Crystal	Case	Functional	Remark	Result
Nb(CH₃O)₅ + Zn(C₂H₅)₂ → Nb(C₂H₅)(CH₃O)₄ + Zn(C₂H₅)(CH₃O) (gas-phase ligand exchange)	-	PW6B95-D3(BJ)//ωB97X-D3(BJ)	not checked against measurements	reaction enthalpy at 298 K 65.9 kJ/mol
the gas-phase protolysis Ga(CH3)3 + CH3CH2OH → Ga(CH3CH2O)(CH3)2 + CH4	-	PW6B95-D3(BJ)//ωB97X-D3(BJ)	-	reaction enthalpy at 298 K -92.4 kJ/mol
gas-phase ligand exchange Co(Me-amd)2 + Zn(C2H5)2 → Co(Me-amd)(C2H5) + Zn(Me-amd)(C2H5)	Me-amd: N,N'-dimethylacetamidinate	ωB97M-V//ωB97X-D3(BJ)	not checked against measurements; a ground state's spin is unsure	reaction enthalpy at 298 K 62.4 kJ/mol; Gibbs energy of reaction at 100 °C and 1 bar 54.1 kJ/mol; Gibbs energy of reaction at 200 °C and 1 bar 52.0 kJ/mol; Gibbs energy of reaction at 300 °C and 1 bar 49.8 kJ/mol; Gibbs energy of reaction at 400 °C and 1 bar 47.6 kJ/mol
gas-phase abstraction Sc(Me-amd)3 + H → Sc(CH3NC(CH2)NCH3)(Me-amd)2 + H2	Me-amd: N,N'-dimethylacetamidinate	ωB97M-V//ωB97X-D3(BJ)	this method missed its lab check on transition metals' reaction enthalpies	reaction enthalpy at 298 K -25.8 kJ/mol; Gibbs energy of reaction at 100 °C and 1 bar -39.1 kJ/mol; Gibbs energy of reaction at 200 °C and 1 bar -43.1 kJ/mol; Gibbs energy of reaction at 300 °C and 1 bar -47.4 kJ/mol; Gibbs energy of reaction at 400 °C and 1 bar -51.8 kJ/mol
the gas-phase ligand exchange W(CH3)6 + Zn(C2H5)2 → W(C2H5)(CH3)5 + Zn(C2H5)(CH3)	-	r2SCAN-D4//ωB97X-D3(BJ)	not checked against measurements	reaction enthalpy at 298 K -15.1 kJ/mol
the gas-phase ligand exchange NiCl2 + SiH2Cl2 → NiHCl + SiHCl3	-	PW6B95-D3(BJ)//ωB97X-D3(BJ)	not checked against measurements	reaction enthalpy at 298 K 55.1 kJ/mol
the gas-phase insertion ReCl5 + SiF2 → Re(SiClF2)Cl4	-	CCSD(T)//ωB97X-D3(BJ)	the same calculation in ωB97M-V missed its lab check on transition metals' reaction enthalpies; strong spin-orbit coupling is left out	reaction enthalpy at 298 K -197.6 kJ/mol
ScH₂Br + AlH₃ → ScH₃ + AlH₂Br (gas-phase ligand exchange)	-	ωB97M-V//ωB97X-D3(BJ)	not checked against measurements	reaction enthalpy at 298 K 66.4 kJ/mol; Gibbs energy of reaction at 100 °C and 1 bar 66.8 kJ/mol; Gibbs energy of reaction at 200 °C and 1 bar 66.9 kJ/mol; Gibbs energy of reaction at 300 °C and 1 bar 66.9 kJ/mol; Gibbs energy of reaction at 400 °C and 1 bar 66.9 kJ/mol
oxidative addition reaction [Cu(acac)] + NH₃ → [CuH(acac)(NH₂)] in the gas phase	acac: acetylacetonate	PBE0-D3(BJ)//ωB97X-D3(BJ)	the same calculation in ωB97M-V missed its lab check on transition metals' reaction enthalpies; a species has a lower, rearranged form; a species is a high-lying triplet, not what would really form	reaction enthalpy at 298 K 196.5 kJ/mol
gas-phase protolysis MoH2Cp2 + (CH3)2NNH2 → MoH(CH3N(CH3)NH)Cp2 + H2	-	ωB97M-V//ωB97X-D3(BJ)	this method missed its lab check on transition metals' reaction enthalpies	reaction enthalpy at 298 K 58.9 kJ/mol; Gibbs energy of reaction at 100 °C and 1 bar 81.7 kJ/mol; Gibbs energy of reaction at 200 °C and 1 bar 87.9 kJ/mol; Gibbs energy of reaction at 300 °C and 1 bar 93.8 kJ/mol; Gibbs energy of reaction at 400 °C and 1 bar 99.5 kJ/mol
TaH₃Cl₂ + BH₃ → TaH₄Cl + BH₂Cl (gas-phase ligand exchange)	-	CCSD(T)//ωB97X-D3(BJ)	not checked against measurements	reaction enthalpy at 298 K 119.0 kJ/mol
gas-phase reaction of SnCl₂ with CH₃CH(CH₃)OH giving Sn(CH₃CH(CH₃)O)Cl and HCl	-	r2SCAN-D4//ωB97X-D3(BJ)	-	reaction enthalpy at 298 K 46.7 kJ/mol